At the optB88-vdW level, rhombohedral F6GaTl (space group R-3) (-1.5% biaxial strain in the (0001) plane) (remark: doubtful) shows a hole mass (harmonic mean over directions) of 3.089 m_e.